We ran HSE06 ΔSCF on r²SCAN geometries on an O atom (neighbours Zn at 1.91 Å (which has 4 O), Zn at 2.04 Å (5 O), Zn at 2.06 Å (4 O), In at 2.14 Å (6 O)) in low-density amorphous InGaZnO<sub>4</sub> (5.53 g/cm³) (defect-free, quenched sample 1) (remark: not checked against measurements; a learned potential made the glass) and found that its XPS chemical shift ΔE<sub>b</sub> of the O 1s level relative to its mean in the defect-free film is 0.16 eV.
We ran transition-state theory on HSE06-D3(BJ)//r²SCAN+rVV10 on the reaction SiHCl3(g) → SiCl3* + H* (dissociative adsorption) at the two atoms of one dimer (bare Si and bare Si) on 2×1-reconstructed Si(001) with all other surface sites terminated by Cl (2.36 nm² cell) (remark: r2SCAN+rVV10 missed its lab check on barriers) and found that its log_10 k(800 °C) for barrier crossing by the adsorbed reactant (k in s⁻¹) is 9.0 and its log_10 k(1000 °C) for barrier crossing by the adsorbed reactant (k in s⁻¹) is 9.5.
When an oxygen vacancy defect paired with a hydrogen interstitial defect in alpha-quartz SiO<sub>2</sub> (charge -1, C1 symmetry, local vibrational mode: the 2nd highest of 2, in a phonon gap) is calculated with r2SCAN, the angle of the mode eigenvector to the crystallographic c axis at the defect's hydrogen atom is 30 degrees.
We ran r²SCAN+rVV10 on the reaction O-H* + Mo(PhEt)2 → O-Mo(PhEt)(PhEt·H)* (Mo(PhEt)2 = bis(ethylbenzene)molybdenum) at a full inhibitor layer of acetylacetone (enol) (bound by Hacac + OH* → C5H7O2* + H2O; 3.6 per nm²) on amorphous Al<sub>2</sub>O<sub>3</sub> with 7.2×10¹⁴ OH/cm² (1.11 nm² cell) (remark: not checked against measurements; one patch of a glass that a learned potential made; the slab has a lower form) and found that its energy of the adsorbed products relative to the separated reactants is 2.44 eV.
When MoF6 adsorbed on clean (110) facet of Mo (1.12 nm² cell) is calculated with r²SCAN+rVV10, the molecular adsorption energy, E(surface + molecule) − E(surface) − E(molecule) is -3.39 eV.
We ran rev-vdW-DF2 on the NiSi(010) slab with one N atom substituted at the Ni site 1.6 Å below its Ni/Si-terminated surface (axes b < a < c, N relaxes off the site) (remark: this method missed its lab check on pure metals) and found that its substitution energy of N for Ni (N referenced to gas-phase NH<sub>3</sub> minus 3/2 H<sub>2</sub>, Ni to ferromagnetic bulk Ni) is 1.05 eV and its segregation energy E<sub>seg</sub> with respect to the same type of site at a depth of 5.0 Å (negative if this site is favoured) is -1.65 eV.
When HfO<sub>2</sub> in the tetragonal P42/nmc phase (clamped to the polar phase's (101) plane at +2% biaxial strain, in its own lowest orientation) is calculated with r²SCAN+rVV10 (remark: not checked against measurements; the tetragonal cell is distorted, and is tetragonal only on average), the pseudocubic short-axis length is 5.041 angstrom, the intermediate edge length of the pseudocubic cell is 5.119 angstrom and the max(a<sub>pc</sub>, b<sub>pc</sub>, c<sub>pc</sub>) is 5.180 angstrom.
We ran PBEsol on H at the coincidence interface of Ru(0001) with Ti(0001) (one solute atom per 1.01 nm², matched at 16:13 surface cells, rotated by 13.9°, Ti strained by 2.2% and 2.2%) (remark: not checked against measurements; an idealized interface, with no sites tried inside the Ti) and found that its segregation energy at the most stable site, relative to an interstitial site in bulk Ru (negative = favorable segregation) is -0.95 eV.
When a free pair of neutral titanium and lead atoms (lowest electronic state found, head-on collision, by centre-of-mass energy) is calculated with scalar-relativistic PBE0 (remark: not checked against measurements; lacks spin-orbit coupling, which matters here), the apsis of the collision at 1 eV is 2.106 angstrom, the apsis of the collision at 3 eV is 1.966 angstrom, the apsis of the collision at 10 eV is 1.726 angstrom, the apsis of the collision at 30 eV is 1.466 angstrom and the apsis of the collision at 100 eV is 1.161 angstrom.
We ran ωB97M-V//ωB97X-D3(BJ) on the gas-phase dissociation SnMeI⁻ → SnI⁻ + CH3 (remark: not checked against measurements) and found that its energy of dissociation at 0 K is 2.21 eV.
We ran r²SCAN on PBEsol geometries on randomly distributed substitutional Ta on Si sites in TaSi<sub>2</sub> (space group #180) (3.2 per 100 lattice sites, or 5% of the Si sites) and found that its approximate Ta share of the projected DOS at the Fermi level is 85 % and its approximate Si share of the projected DOS at the Fermi level is 15 %.
When hcp Ru(11-20) roughened by 0.25 monolayer of its own atoms on random lattice sites (mean of 2 samples, 80 Å² surface cell) is calculated with r²SCAN + Boltzmann transport (remark: this method missed its lab check), the 1 − p, with p the Fuchs specularity parameter (0 for specular reflection) is 0.784, the current-direction-averaged slope of film resistivity versus inverse thickness per surface, thick-film limit is 6.04 μΩ cm nm, the (ρ<sub>film</sub> − ρ<sub>0</sub>)·t/2 for a thick film with two identical surfaces, j ∥ [0001] is 3.23 μΩ cm nm and the (ρ<sub>film</sub> − ρ<sub>0</sub>)·t/2 for a thick film with two identical surfaces, j ∥ [1-100] is 8.85 μΩ cm nm.
We ran r2SCAN on germanium replacing nitrogen in beta-Si<sub>3</sub>N<sub>4</sub> (on the N site with 3 Si neighbours at a mean 1.73 Å, net spin 1 μB at charge +2 and 0 μB at charge +1) (remark: one charge is never the lowest (negative U); one charge would lose its carrier to a band; from an extrapolated curve; such values missed their lab check) and found that its E(q = +2, R<sub>eq</sub> of q = +1) − E(q = +2, R<sub>eq</sub> of q = +2) is 0.61 eV and its Huang-Rhys parameter for charge state +2, from the relaxed geometry of charge state +1 is 9.7.
We ran ωB97M-V//ωB97X-D3(BJ) on gaseous CF3COF (name: trifluoroacetyl fluoride) and found that its C 2p character of the added electron's orbital in the geometry-optimised anion is 40 %, its O 2p character of the added electron's orbital in the geometry-optimised anion is 32 %, its F 2p character of the added electron's orbital in the geometry-optimised anion is 10 %, its C 2s character of the added electron's orbital in the geometry-optimised anion is 9 %, its added-electron orbital character not attributable to occupied free-atom shells (geometry-optimized anion) is 8 % and its rms radius of the anion orbital holding the extra electron after geometry relaxation is 1.5 angstrom.
We ran RPBE ΔSCF on r²SCAN+rVV10 geometries on a Cl atom (bonded to Si, and to Ru of the surface; one of 4 alike) of intact adsorbed Si2Cl6 on bare RuAl (110) substrate (coverage 1.00 per nm²) (remark: its lab check passed, but had no case like this; at best metastable, as a reacted form is lower) and found that its binding energy E<sub>b</sub> of the chlorine 2p3/2 level with respect to the Fermi energy after calibration to one experimental line is 200.49 eV.
We ran r²SCAN+rVV10 on the polar Pca2₁ phase of Hf<sub>0.5</sub>Zr<sub>0.5</sub>O<sub>2</sub> with 18.8 cat.% Sn (stress-free, one quasi-random Hf13Zr13Sn6O64 cell, uniform polarization reversal with the polar and spacer layers swapping roles) and found that its V/N<sub>cation</sub> at the transition state is 35.36 Å3 and its theoretical band gap (at the transition state) is 4.53 eV.
We ran PBEsol on a single Mo adatom on monolayer WSe<sub>2</sub> (remark: the same calculation in r2SCAN+rVV10 missed its lab check on metal adatoms) and found that its energy change on adsorbing an isolated atom on the surface (negative if bound) is -0.958 eV.
We ran transition-state theory on r²SCAN+rVV10 on the reaction AlMe2(OiPr) → AlC4H10O* + CH3* (AlMe2(OiPr) = isopropoxodimethylaluminium) at a full inhibitor layer of acetic acid (bound by AcOH → C2H3O2* + ½ H2; 7.4 per nm²) on clean (110) facet of W (1.48 nm² cell, gas at 10 Pa) (remark: not checked against measurements; from a constrained structure, not a true saddle; the final products' energy is unknown; with estimated vibrations) and found that its log10 of the net turnover frequency in s⁻¹ at 150 °C, neglecting competing reactions is -75.5, its log10 of the net turnover frequency in s⁻¹ at 250 °C, neglecting competing reactions is -59.6 and its log10 of the net turnover frequency in s⁻¹ at 350 °C, neglecting competing reactions is -50.5.
When CH<sub>3</sub>C(CH<sub>2</sub>)N_ads → CH<sub>2</sub>C(CH<sub>2</sub>)N_ads + H_ads on silicon-terminated NiSi<sub>2</sub>(111) is calculated with harmonic transition-state theory on r²SCAN+rVV10//rev-vdW-DF2 (remark: the same calculation in rev-vdW-DF2 missed its lab check on barriers), the log10(k<sub>1</sub>/s⁻¹), forward step, T = 200 °C is 2.8, the log10(k<sub>1</sub>/s⁻¹), forward step, T = 300 °C is 4.5, the log10(k<sub>1</sub>/s⁻¹), forward step, T = 400 °C is 5.7 and the log10 of the reverse rate constant in s⁻¹ at 300 °C, per site at unit coverages is 3.4.
We ran r²SCAN+rVV10 on a cluster of 3 Co atoms on TiN(111) where the next N layer is replaced in full by F (lowest form found, unreacted with the surface) (remark: this method missed its lab check; rests on an intact structure that is metastable against reacting with the surface; an idealized termination; the reference is hcp Co, though this method puts fcc lower) and found that its formation energy per atom with respect to bulk metal is 3.16 eV.
When an In atom (bonded to 5 O; 2.53 Å from the defect) at an O vacancy holding one H (charge -1; as H on metal; the missing O was bonded to 2 In and 2 Zn; nearest metals Zn at 1.5 Å, In at 2.1 Å, In at 2.2 Å, Zn at 2.4 Å and In at 3.4 Å) in amorphous In-Ga-Zn-O (In:Ga:Zn = 2:1:1) is calculated with r2SCAN (remark: not checked against measurements; a learned potential made the glass; it may ionize in a larger cell; metals trap two of the electrons, and in HSE06 such forms are almost never as stable as charge +1; without the cell's charged background, about 0.2 eV higher per unit of positive charge; with the core hole its sign may differ), the ΔE<sub>B</sub>(In 1s, initial state) with respect to the pristine-film In average is 0.25 eV and the initial-state In 1s core-level binding energy shift relative to the same atom in the defect-free structure is -0.08 eV.
When an isolated pair of neutral S and Se atoms (lowest electronic state found, spin-unrestricted) is calculated with scalar-relativistic LDA (remark: unlike r2SCAN's), the twice the total spin projection (2S_z) at 0.35 Å is 2.
We ran r²SCAN on r²SCAN+rVV10 geometries on the reaction Si-N + NH3 → Si-NH2 + H-N of one molecule with one Si-N bond in Si<sub>2</sub>N<sub>2</sub>O with an amorphous structure (mean over 3 typical bonds) (remark: barely checked against measurements; a learned potential made the glass; probably about 0.2 eV too low, to judge by coupled cluster on molecules; at some sites the attacked bond doesn't fully break; at some sites a higher saddle may lie on the way; at some sites it includes the molecule's move from another atom, where it may react more easily) and found that its E<sub>a</sub> (from the molecule's lowest state next to the bond) is 1.99 eV.